DFT results

W$_3$CaLi$_4$O$_{12}$ [P2/c, monoclinic] was studied in r2SCAN, where its energy of formation equals -2.5 eV/atom. Within r2SCAN, TiPt2Cd [P4/mmm] is found to have an energy of formation of -0.8 eV/atom. Cs$_7$SbTe$_2$ [Immm, orthorhombic] was studied in r²SCAN+rVV10, where its energy of formation equals -1.0 eV/atom. Within r2SCAN, W$_{11}$OsAl$_8$O$_{48}$ [P2, monoclinic] (no spin) is found to have an energy of formation of -2.5 eV/atom. Ag$_{31}$TlS$_{16}$ [Imm2, orthorhombic] was studied in r²SCANh, where its energy of formation equals -0.2 eV/atom. Pd$_2$GeSb [P2$_1$/m, monoclinic] was studied in r2SCAN, where its energy of formation equals -0.4 eV/atom. YS$_2$ [P2$_1$/c, monoclinic] was studied in r2SCAN, where its energy of formation equals -2.0 eV/atom. In$_2$BaSiTeS$_5$ [P3$_1$, trigonal] was studied in HSE06+D3, where its energy of formation equals -1.0 eV/atom. TaAlRbO$_3$F$_3$ [I2$_1$2$_1$2$_1$, orthorhombic] was studied in r2SCAN, where its energy of formation equals -3.4 eV/atom. Within r2SCAN, Al$_{17}$ReWZr$_{35}$C$_{18}$ [P3m1, trigonal] is found to have an energy of formation of -0.7 eV/atom. Within r²SCANh, Nb$_2$Ta$_{15}$Hf$_2$Bi$_5$O$_{54}$ [P1, triclinic] is found to have an energy of formation of -2.8 eV/atom. CsTe$_2$O$_6$ [R-3m, rhombohedral] was studied in r2SCAN, where its energy of formation equals -1.3 eV/atom. TiSi2O6 [Fdd2] was studied in HSE06, where its energy of formation equals -3.0 eV/atom. Within HSE06+D3, SnCaTe$_2$ [P4/mmm, tetragonal] is found to have an energy of formation of -1.1 eV/atom. Ba2SrBi6Ta6O27 [Immm] was studied in r2SCAN, where its energy of formation equals -2.6 eV/atom. Within r²SCAN+rVV10, Li$_2$NaSF [P3m1, trigonal] is found to have an energy of formation of -1.9 eV/atom. Within r²SCAN+rVV10, Zr$_{16}$CoBr$_{31}$ [R3m, rhombohedral] is found to have an energy of formation of -1.4 eV/atom. VO2F [P21/c] was studied in r²SCAN+U+rVV10, where its energy of formation equals -2.4 eV/atom. Within HSE06, Ba2ZrTiO6 [R-3m] is found to have an energy of formation of -3.3 eV/atom. MoInAs$_{22}$Te$_{12}$Se$_{24}$ [P1, triclinic] was studied in r²SCAN+rVV10, where its energy of formation equals -0.1 eV/atom. TlPbHgIn$_5$O$_{16}$H$_{16}$F$_8$ [P-1, triclinic] was studied in HSE06+D3, where its energy of formation equals -1.4 eV/atom. Within r2SCAN, Pt$_2$Re [P6$_3$/mmc, hexagonal] is found to have an energy of formation of -0.1 eV/atom. Ta$_4$Mg$_3$O$_{12}$F$_2$ [C2/c, monoclinic] was studied in r2SCAN, where its energy of formation equals -3.2 eV/atom. Within r²SCAN+rVV10, ordered CdTe$_{0.5}$Se$_{0.5}$ [Cmmm, orthorhombic] is found to have an energy of formation of -0.6 eV/atom.